Task: estimate the ωB97M-V/SMD//B3LYP-D4 result for the aqueous cleavage of the Ga-O bond of Ga(OH)2(H2O)-OZn(OH)(H2O)2 (a cluster model of an oxide of In, Ga, Zn or Sn, such as IGZO or ITO) by acid hydrolysis with H3O⁺ (explicit solvation by 3 extra waters, 1 molar etchant, hydrolytic mechanism) (remark: this method missed its lab check; includes the metal's uptake of water; the metal may hold too few waters; forms with a further bridge, which can be much lower, were left out).
Answer: electronic energy of the transition state relative to the separated reactants (Ga-O forms, Ga-O breaks and H transfer) -66.2 kJ/mol and electronic energy ΔE of the product complex referenced to the free reactants -122.4 kJ mol⁻¹

Q: What does ωB97M-V/SMD//B3LYP-D4 give for the NH3-aided aqueous reaction of water with the AlN model cluster Al(OH)2(H2O)-NHAl(OH)2(H2O) that breaks the Al–N bond (explicit solvation by 3 extra waters, 1 molar etchant, hydrolytic mechanism) (remark: this method missed its lab check; includes the metal's uptake of water; the metal may hold too few waters; forms with a further bridge, which can be much lower, were left out)?
A: The Eel(TS) − ΣE_el(isolated reactants) for Al–N cleavage is -62.9 kJ mol⁻¹.